DFT results

GFN1-xTB (tight binding) run on AlAs2Ga2P in #156, under 3 GPa finished: atomic volume = 22 Å³ per atom
GGA-PBEsol run on Al3As2Sb in Immm finished: minimum optical phonon frequency ω_min at the Γ point (imaginary modes negative) = 56.99 cm⁻¹
HSE run on Ag3NbSeTe3 in #160, Cm configuration, 50% heteroatomic pairs finished: theoretical band gap = 1.7 eV
GGA-PBEsol run on C2Mg2TaTi3 in #156 finished: single-crystal elastic constant C33 = 185.3 GPa, single-crystal elastic constant C44 = 31.52 GPa, ν_VRH = 0.278, polycrystalline P-wave velocity = 5.871 km/s, polycrystalline shear wave velocity = 3.255 km/s, Debye temperature (elastic) = 436.0 K
PET-MAD-S 1.6+D3(BJ) (machine-learned potential) run on Al4S3Se in #8 finished: atomic volume = 23 Å³ per atom
TASK run on AsB7N3P3 in #44, under 4 GPa finished: theoretical band gap = 0.5 eV
r²SCAN run on As2B7Bi3Sb2 in #160 finished: atomic volume = 18 Å³ per atom
GGA-PBEsol run on InO3Sc in #10 finished: theoretical minimum direct band gap = 1.456 eV